Calculated properties

RuCoGa₂(110) surface (Fm3̄m, no. 225), t_film = 6.2 Å / HSE12s / vacuum work function: 4.72 eV
Sc₃Rh₂, slab model of the (0001) surface, ~11 Å thick, outermost Sc replaced by Hf / HSE / vacuum work function: 2.97 eV